Simulation summary

Formula & Space group & Theory & Result \\
\hline
Mg4 S1 Se1 Te2 & Pm & LDA+SOC & cell volume per atom 28 Å³/atom \\
CsBaIrH6 & F-43m & r²SCAN & formation enthalpy -0.6 eV atom⁻¹ \\